Computed values

Within r²SCAN ΔSCF on r²SCAN+rVV10 geometries, a C atom (in C12H9Co2O6; bonded to O and Co; one of 2 alike) of reacted dicobalt hexacarbonyl tert-butylacetylene (split into C12H9Co2O6 (on Pt) and H (on Pt)) on bare Pt(111) (coverage 0.94 per nm²) (remark: not checked against measurements; other products may be lower) is found to have a core-level C 1s binding-energy shift (relative to C bonded to O and Co in gaseous CCTBA, a mean over 6 such atoms, after adding the adsorbate-free surface's work function) of -1.44 eV, an initial-state part of the C 1s shift (relative to C bonded to O and Co in gaseous CCTBA, a mean over 6 such atoms, after adding the adsorbate-free surface's work function) of 0.76 eV and a final-state (screening) part of the C 1s shift (relative to C bonded to O and Co in gaseous CCTBA, a mean over 6 such atoms, after adding the adsorbate-free surface's work function) of -2.20 eV. A C atom (in C4H10Ga; bonded to 2 H, C and Ga; one of 2 alike) of reacted GaEt3 (split into C4H10Ga (on O) and C2H5 (on Zn)) on hydroxylated w-ZnO(0001) with a bridging OH coverage of 5.6 nm⁻² (adsorption density 0.92 nm⁻²) was studied in PBEsol ΔSCF on r²SCAN+rVV10 geometries (remark: not checked against measurements; the slab has an unscreened polarization field; other products may be lower), where its ΔE_B(C 1s) vs. C bonded to 2 H, C and Ga in the free GaEt3 molecule equals -2.61 eV. A C atom (bonded to 2 C and O) of intact adsorbed hexafluoroacetylacetone (enol) on clean Ge(100)-p(2×2) with buckled dimers (adsorption density 0.78 nm⁻²) was studied in r²SCAN ΔSCF on r²SCAN+rVV10 geometries (remark: not checked against measurements; less sure, as electrons probably drifted into a level that the hole pulls down), where its XPS chemical shift of C 1s referenced to C bound to O and 2 C in gaseous Hhfac, with bond lengths to heavy atoms of 1.23, 1.43 and 1.54 Å equals -3.55 eV and its final-state (screening) part of the C 1s shift (relative to C bonded to O and 2 C in gaseous Hhfac, 1.23, 1.43 and 1.54 Å from its heavy neighbours) equals -2.23 eV. Within HSE06 ΔSCF on r²SCAN+rVV10 geometries, a C atom (bonded to 3 H and Ga; one of 2 alike) of intact adsorbed GaMe3 on bare, unpassivated (001) surface of the monoclinic polymorph of HfO2 (adsorption density 0.95 nm⁻²) (remark: not checked against measurements; the surface is metastable, as it has a lower form) is found to have a C 1s binding energy shift with respect to C bound to 3 H and one Ga in gaseous trimethylgallium of -0.50 eV. A C atom (bonded to H, 2 C and Ru; one of 2 alike) of intact adsorbed tricarbonyl(1,3-cyclohexadiene)ruthenium on bare Cu(111) (coverage 1.14 per nm²) was studied in r²SCAN ΔSCF on r²SCAN+rVV10 geometries (remark: not checked against measurements; partly dissociated, with a bond stretched by over 18%; at best metastable, as a reacted form is lower), where its core-level C 1s binding-energy shift (relative to C bonded to H, 2 C and Ru in gaseous Ru(chd)(CO)3, a mean over 2 such atoms, after adding the adsorbate-free surface's work function) equals -1.45 eV, its initial-state part of the C 1s shift (relative to C bonded to H, 2 C and Ru in gaseous Ru(chd)(CO)3, a mean over 2 such atoms, after adding the adsorbate-free surface's work function) equals 0.71 eV and its final-state (screening) part of the C 1s shift (relative to C bonded to H, 2 C and Ru in gaseous Ru(chd)(CO)3, a mean over 2 such atoms, after adding the adsorbate-free surface's work function) equals -2.16 eV. Within PBEsol ΔSCF on r²SCAN+rVV10 geometries, a C atom (in C2H5; bonded to 2 H and C, and to Al of the surface) of reacted AlEt3 (split into C4H10Al (on Al and N) and C2H5 (on Al)) on clean AlN(10-10) (adsorption density 1.08 nm⁻²) (remark: not checked against measurements; other products may be lower) is found to have a binding-energy shift ΔE_B of the C 1s level relative to C with 2 H, C and Al as neighbors in gaseous Et3Al of -1.09 eV. Within RPBE ΔSCF on r²SCAN+rVV10 geometries, a C atom (bonded to 3 H and Si; C-Si 1.86 Å; one of 2 alike) of intact adsorbed SiMe3(NEt2) on Ru(0001), with a quarter layer of O in hcp hollows (2×2) (coverage 0.99 per nm²) (remark: not checked against measurements; the hole is probably overscreened in this small cell) is found to have a core-level C 1s binding-energy shift (relative to C bonded to 3 H and Si in gaseous SiMe3(NEt2), after adding the adsorbate-free surface's work function) of -0.18 eV. Within PBEsol ΔSCF on r²SCAN+rVV10 geometries, a C atom (in C5H8N2; bonded to 3 H and N; one of 2 alike) of reacted 1,3-dimethylimidazol-2-ylidene (turned into C5H8N2O (with O from the slab, with no bond to the surface)) on clean Cu2O(111) (adsorption density 0.81 nm⁻²) (remark: not checked against measurements; another termination may be more stable; the surface is metastable, as it has a lower form; includes a rearrangement of the slab; other products may be lower) is found to have a core-level C 1s binding-energy shift (relative to C bonded to 3 H and N in gaseous IMe) of -0.08 eV.